Computed values

1. Ti8SnBi2 (C2/m, #12): r²SCAN electric field gradient Vzz at Sn 4.38 ×10²¹ V/m², Sn-site field-gradient asymmetry parameter 0.98, electric field gradient Vzz at Bi 10.6 ×10²¹ V/m², Bi-site field-gradient asymmetry parameter 0.74, absolute value of eQV_zz/h at the bismuth nucleus 108 MHz, highest Bi NQR frequency 17.1 MHz